We ran DFT-HSE06 on AgTlGeBr6 (P312) and found that its calculated min. direct gap is 1.680 eV, its directionally averaged hole effective mass (harmonic mean) is 0.987 mₑ, its Voigt–Reuss–Hill shear modulus is 4.11 GPa, its polycrystalline Young's modulus (Hill) is 11.22 GPa, its elastic stiffness c11 is 25.73 GPa and its elastic stiffness c12 is 17.34 GPa.

We ran DD-r2SCANH on Ge<sub>2</sub>Y<sub>2</sub>S<sub>5</sub> (P-3m1) (on the lattice of Ge2Bi2S5) and found that its calculated E<sub>g</sub> is 1.58 eV.

When ZrAg<sub>3</sub> (P6<sub>3</sub>/mmc) is calculated with EAM (force field), the bulk modulus K is 108 GPa.

We ran OFR2 on Rb<sub>2</sub>ZnSiTe<sub>4</sub> (I-42m) and found that its directionally averaged hole effective mass (harmonic mean) is 0.721 mₑ.

When CaTaNO2 (I4/mcm) is calculated with MACE-MPA-0+D3(BJ) (machine-learned potential), the atomic volume is 12.3 Å³/atom.

We ran LMBJ on Ca<sub>2</sub>AgInTe<sub>4</sub> (I-42m) and found that its effective mass of electrons is 0.32 mₑ.

We ran r2SCAN+rVV10 on W2Cr3Si (Amm2) and found that its calculated E<sub>g</sub> is 0.00 eV.

When ordered MgIn<sub>0.5</sub>Ga<sub>1.5</sub>O<sub>4</sub> (R-3m) is calculated with PET-OMAD-S (machine-learned potential), the Voigt–Reuss–Hill shear modulus is 55.36 GPa, the polycrystalline Young's modulus (Hill) is 148.9 GPa, the elastic stiffness c11 is 255.5 GPa, the elastic stiffness c12 is 118.4 GPa, the elastic stiffness c13 is 96.30 GPa and the elastic stiffness c33 is 305.1 GPa.

When ordered KBaAs<sub>0.5</sub>P<sub>0.5</sub> (P-4m2) is calculated with DFT-r2SCAN, the effective mass of electrons is 0.29 mₑ.

We ran PET-OMAD-S (machine-learned potential) on MgCu<sub>2</sub>Sn (P4/mmm) and found that its lowest ω<sub>opt</sub>(Γ) (< 0 if imaginary) is 59.37 cm-1.

We ran DFT-r2SCAN on ordered CdSn<sub>0.5</sub>Si<sub>0.5</sub>P<sub>2</sub> (I-42m) (remark: without LO-TO splitting) and found that its highest phonon wavenumber at q = 0 (without LO–TO splitting) is 473 cm-1.

We ran r2SCAN+D3(BJ) on ordered GaSbS<sub>1.5</sub>Te<sub>1.5</sub> (R-3m) and found that its ΔH<sub>f</sub> is -0.28 eV per atom.

When BiCuO4 (Cmmm) (-1% biaxial strain in the (001) plane) is calculated with DFT-PBEsol, the DOS near E<sub>F</sub> (about ±0.2 eV) is 0.385 states/eV per atom, the strain-induced change in total energy is 1.690 meV/atom and the half-trace of the in-plane stress tensor (compression negative) is -2.368 GPa.

When GaBP<sub>2</sub> (R3m) is calculated with DFT-r2SCAN, the cell parameter a is 3.528 Å, the unit-cell edge length c is 17.61 Å, the density ρ is 3.740 g cm⁻³, the mean nearest-neighbour distance is 2.075 Å, the minimum first-shell coordination distance d<sub>min</sub> of B is 1.961 Å and the maximum first-shell bond length around boron is 2.127 Å.

We ran LC-ωPBE+SOC on MgGeP<sub>2</sub> (I-42d) (+0.75% shear strain between [100] and [001]) and found that its lowest ω<sub>opt</sub>(Γ) (< 0 if imaginary) is 126.8 cm-1.

We ran DFT (LDA) on Sr<sub>2</sub>Ag<sub>3</sub>In (Cm) (at 3 GPa) and found that its DOS near E<sub>F</sub> (about ±0.2 eV) is 0.581 states/eV per atom.

We ran WC on ZnSe (I4/m) and found that its calculated min. direct gap is 1.251 eV. When ZnSe (F-43m) is measured, the band gap is 2.7 eV (p-type).

When SnGe8Si3 (Pmm2) is calculated with DFT-r2SCAN, the directionally averaged hole effective mass (harmonic mean) is 0.102 mₑ.

We ran GAM on TiSe<sub>2</sub> (P2<sub>1</sub>/c) (remark: without LO-TO splitting) and found that its highest phonon wavenumber at q = 0 (without LO–TO splitting) is 264 cm-1.

When ordered GeS<sub>0.6</sub>Se<sub>0.4</sub> (R-3m) is calculated with DFT-PBEsol, the atomic volume is 20.0 Å³/atom.

When GaAl2BN4 (I-4) (-3% biaxial strain in the (001) plane) is calculated with DFT-HSE06, the calculated min. direct gap is 4.540 eV.

We ran r2SCAN+D3(BJ)-ATM on CsRbZnTe (F-43m) and found that its ΔH<sub>f</sub> is -0.63 eV per atom.

When ordered Hf<sub>0.5</sub>Ti<sub>0.5</sub>Zn<sub>2</sub> (Pmmm) is calculated with DFT-r2SCAN, the density ρ is 8.572 g cm⁻³, the mean nearest-neighbour distance is 2.573 Å, the cell parameter a is 3.016 Å, the lattice constant b is 4.252 Å, the unit-cell edge length c is 7.369 Å and the Hf-site bond length averaged over the 14 nearest neighbours is 2.918 Å.

When HfZrSnS<sub>6</sub> (P312) is calculated with r2SCAN+D3(BJ), the density ρ is 4.668 g cm⁻³, the mean nearest-neighbour distance is 2.554 Å, the cell parameter a is 6.343 Å, the unit-cell edge length c is 5.930 Å and the S-site bond length averaged over the 3 nearest neighbours is 2.564 Å.